Simulation summary

We ran SevenNet-0 (machine-learned potential) on Hg2AsF [R3m] (remark: doubtful: it relaxed to a cell whose proportions differ from the given one's by over 8%) and found that its cell volume per atom is 22.5 Å^3/atom.
We ran Stillinger-Weber (force field) on a nanosheet of WMoS4 (uniaxially strained in-plane by -0.75%, normal to a shortest lattice vector) and found that its strain energy Es is 0.548 meV/atom and its 2D uniaxial stress σ (positive in tension) is -0.832 N/m.